Simulation summary

When Au2SnSb2(10-11) (R-3m, #166) (film 10.6 angstroms in thickness) is calculated with r²SCAN, the density of states within about 0.2 eV of the Fermi level is 0.418 states/eV per atom. When Al5Si (P-62m) is calculated with PBEsol, the density of states within about 0.2 eV of the Fermi level is 0.458 states/eV per atom. When the (110) surface of Mg4In3Ga (P4/mmm) (11.3 Å film) is calculated with r2SCAN+rVV10 (remark: doubtful), the density of states within about 0.2 eV of the Fermi level is 0.492 states/eV per atom. When PtPd2Au(10-10) (R-3m, #166) (film 8.0 angstroms in thickness) is calculated with optB88-vdW, the density of states within about 0.2 eV of the Fermi level is 1.509 states/eV per atom. When YZnGa3(100) (I4mm, #107) (film 6.2 angstroms in thickness) is calculated with r²SCAN (remark: doubtful), the density of states within about 0.2 eV of the Fermi level is 0.530 states/eV per atom. When a slab model of the (110) surface of TiNb (roughly 10 angstroms thick) is calculated with r²SCAN, the density of states within about 0.2 eV of the Fermi level is 1.494 states/eV per atom. We ran r²SCAN on Zr6NO2(001) (Pnnm, #58) (film 4.9 angstroms in thickness) and found that its density of states within about 0.2 eV of the Fermi level is 0.659 states/eV per atom. When GaAl2PAs2(100) (Immm, #71) (film 5.4 angstroms in thickness) is calculated with vdW-DF3-opt2, the density of states within about 0.2 eV of the Fermi level is 0.484 states/eV per atom. We ran r²SCAN on Hf5TaC6(010) (C2/m, #12) (film 14.6 angstroms in thickness) and found that its density of states within about 0.2 eV of the Fermi level is 0.248 states/eV per atom. We ran LDA on CuZnOS (P3m1) and found that its density of states within about 0.2 eV of the Fermi level is 0.398 states/eV per atom and its mean Fermi velocity is 3.796 10⁵ m/s. When Ir7Rh2 (P-31m, #162) is calculated with PBEsol, the density of states within about 0.2 eV of the Fermi level is 1.012 states/eV per atom, the shear modulus (Hill average) is 226.1 GPa, the Young's modulus (Hill average) is 563.1 GPa, the elastic constant C11 is 697.6 GPa, the elastic constant C12 is 220.5 GPa and the elastic constant C13 is 188.4 GPa. We ran r²SCAN on Sc2VC2(010) (C2/c, #15) (film 19.3 angstroms in thickness) and found that its density of states within about 0.2 eV of the Fermi level is 0.595 states/eV per atom.